Computed values

Crystal  System  Theory  Remark  Specific resistance added to the clean boundary's [fΩ m²]  Specific resistance [fΩ m²]  Mean electron reflection probability [%]  Landauer conductance per area [×10¹⁵ S/m²]
Sn at the Σ9 (114)[11̄0] symmetric tilt grain boundary in bcc Mo  occupying Mo lattice sites, 2.37 solutes per nm²  PBEsol + Landauer transport  the same calculation in r2SCAN missed its lab check on pure metals' clean boundaries; may not be converged  0.039  0.878  52.7  0.5997